Calculated properties

| compound | system | method | remark | result |
|---|---|---|---|---|
| α-cristobalite SiO2(101) with 4.9 single silanols per nm² | C atom (in C3H8O2V; bonded to H, O and 2 C) of the adsorbed product of the step O-VO(OiPr)2* → O-VHO(OiPr)* + Me2C=O (earlier: VO(OiPr)3 binds at O-H and loses OiPr as iPrOH), coverage 0.61 per nm² | r2SCAN+rVV10 | the product may have lower forms | C-H bond distance 1.09 angstrom; C-O bond distance 1.45 angstrom; C–C bond length 1.51 angstrom; Δz above the uppermost heavy atom of the adsorbate-free surface 2.2 angstrom |
| hydroxylated monoclinic HfO2(-111), with 2.3 terminal OH and 2.3 bridging OH per nm² | C atom (bonded to 3 H and Si; one of 3 alike) of intact adsorbed SiMe3(OH), coverage 0.76 per nm² | r2SCAN+rVV10 | - | C-H bond distance 1.09 angstrom; C-Si bond distance 1.86 angstrom; Δz above the uppermost heavy atom of the adsorbate-free surface 2.1 angstrom |